Calculated properties

| crystal | system | functional | remark | result |
|---|---|---|---|---|
| amorphous In-Ga-Zn oxide (In:Ga:Zn = 1:3:2) | O atom (bonded to 1 In and 2 Ga; 2.96 Å from the defect) at an O vacancy holding two H (charge +2; as one H on metal and a hydroxyl; the missing O was bonded to 1 In, 1 Ga and 2 Zn; nearest metals Ga at 1.7 Å, Zn at 2.1 Å, Zn at 2.3 Å, In at 2.8 Å and Ga at 3.5 Å) | DFT-r2SCAN | such values missed their lab check; a learned potential made the glass | ¹⁷O C_Q 5.38 MHz; electric field gradient asymmetry parameter 0.50 |
| amorphous In-Ga-Zn oxide (In:Ga:Zn = 3:1:2) | O atom (bonded to 1 In, 1 Ga and 2 Zn; 3.71 Å from the defect) at interstitial H (charge +1; as a hydroxyl; nearest metals Zn at 2.3 Å, Zn at 2.3 Å, Zn at 2.5 Å, In at 2.6 Å and In at 2.7 Å) | LAK on r²SCAN geometries | such values missed their lab check; a learned potential made the glass | ¹⁷O C_Q -2.07 MHz |
| low-density amorphous InGaZnO4 (5.24 g/cm³) | O atom (bonded to 2 In and 2 Zn at 1.98 to 2.36 Å), melt-quench model no. 3, without defects | r²SCAN with semicore states | such values missed their lab check; a learned potential made the glass; the sign means little, as η is near 1 | ¹⁷O C_Q 2.40 MHz |
| a-In-Ga-O (cation ratio In:Ga = 1:5) | O atom (bonded to 2 In and 2 Ga; 3.15 Å from the defect) at an O vacancy holding one H (charge +1; as H on metal; the missing O was bonded to 3 Ga; nearest metals Ga at 1.8 Å, Ga at 2.2 Å, Ga at 2.3 Å, Ga at 2.8 Å and Ga at 3.4 Å) | HSE06 on r²SCAN geometries | such values missed their lab check; a learned potential made the glass | ¹⁷O C_Q -2.19 MHz |
| amorphous-phase In2O3 | O atom (bonded to 4 In; 3.61 Å from the defect) at an O vacancy (charge +2; the missing O was bonded to 3 In; nearest metals In at 2.1 Å, In at 2.1 Å, In at 2.3 Å, In at 3.5 Å and In at 3.6 Å) | DFT-r2SCAN | such values missed their lab check; a learned potential made the glass; includes a lasting rearrangement of the glass; the sign means little, as η is near 1 | ¹⁷O C_Q 2.26 MHz; electric field gradient asymmetry parameter 0.97 |
| amorphous In-Ga-Zn-O (In:Ga:Zn = 3:1:1) | O atom (bonded to 2 In, 1 Ga and 1 Zn; 3.92 Å from the defect) at an O vacancy holding one H (charge -1; as H on metal; the missing O was bonded to 3 In; nearest metals In at 1.8 Å, In at 1.9 Å, In at 2.1 Å, Ga at 3.5 Å and In at 3.7 Å) | HSE06 on r²SCAN geometries | such values missed their lab check; a learned potential made the glass; it may ionize in a larger cell; metals trap two of the electrons, and in HSE06 such forms are almost never as stable as charge +1; the sign means little, as η is near 1 | ¹⁷O C_Q -1.90 MHz |
| a-Ga-Zn-O (cation ratio Ga:Zn = 2:1) | O atom (bonded to 2 Ga and 1 Zn at 1.85 to 2.05 Å), melt-quench model no. 2, without defects | LAK on r²SCAN geometries | such values missed their lab check; a learned potential made the glass | ¹⁷O C_Q 4.71 MHz |
| amorphous In-Ga-Zn oxide (In:Ga:Zn = 1:1:2) | O atom (bonded to 1 In, 1 Ga and 1 Zn at 1.84 to 2.17 Å) (the lower in coupling of 2 such), defect-free, quenched sample 1 | r²SCAN with semicore states | such values missed their lab check; a learned potential made the glass | ¹⁷O C_Q 4.71 MHz |
| a-In-Zn-O (cation ratio In:Zn = 2:1) | O atom (bonded to 3 In; 3.61 Å from the defect) at an O vacancy holding two H (charge +2; as one H on metal and a hydroxyl; the missing O was bonded to 4 In; nearest metals In at 2.1 Å, In at 2.2 Å, In at 2.7 Å, In at 3.1 Å and In at 3.5 Å) | HSE06 on r²SCAN geometries | such values missed their lab check; a learned potential made the glass | ¹⁷O C_Q 2.28 MHz |
| a-Ga-Zn-O (cation ratio Ga:Zn = 1:1) | O atom (bonded to 2 Ga and 1 Zn; 3.77 Å from the defect) at interstitial H (charge -1; as H on metal; nearest metals Zn at 1.7 Å, Zn at 1.8 Å, Ga at 2.5 Å, Zn at 3.1 Å and Ga at 3.3 Å) | HSE06 on r²SCAN geometries | such values missed their lab check; a learned potential made the glass; usually not the lowest form at this charge | ¹⁷O C_Q 5.69 MHz |
| a-In-Zn-O (cation ratio In:Zn = 1:3) | O atom (bonded to 2 In and 2 Zn; 3.22 Å from the defect) at interstitial H (charge +1; as a hydroxyl; nearest metals Zn at 2.4 Å, Zn at 2.5 Å, Zn at 2.5 Å, Zn at 2.5 Å and In at 2.6 Å) | DFT-r2SCAN | such values missed their lab check; a learned potential made the glass | ¹⁷O C_Q -1.18 MHz; electric field gradient asymmetry parameter 0.13 |
| amorphous In-Ga-Zn oxide (In:Ga:Zn = 5:1:3) | O atom (bonded to 2 In and 2 Zn; 2.99 Å from the defect) at an O vacancy (charge +2; the missing O was bonded to 2 In and 2 Zn; nearest metals Zn at 2.3 Å, In at 2.6 Å, Zn at 2.8 Å, In at 2.8 Å and Ga at 3.1 Å) | LAK on r²SCAN geometries | such values missed their lab check; a learned potential made the glass; includes a lasting rearrangement of the glass; the sign means little, as η is near 1 | ¹⁷O C_Q 1.90 MHz |